SevenNet-l3i5 (machine-learned potential) predicts that NaLi2TaO4 (C2/m, #12) (remark: doubtful: the cell and its end members may not have kept one structure) has an E_mix (ref. Li3TaO4 and Na3TaO4, both C2/m) of 28.73 meV/atom. GGA-PBEsol gives Na2LiTaO4 (Cm, #8) (remark: doubtful: the cell and its end members may not have kept one structure) an E_mix (ref. Li3TaO4 and Na3TaO4, both C2/m) of 23.82 meV/atom.